Q: What does r2SCAN give for a neutral Zr antisite on the Ba site (site 2 of 2) in Ti2ZrBa3O9 in P-3m1 (30 atoms/cell) (remark: doubtful: the moment doesn't fit the electron count, so bands are partly filled on this k-mesh)?
A: The total spin magnetic moment of the cell is 1.823 μ_B and the maximum atom-resolved spin moment is 0.909 μ_B.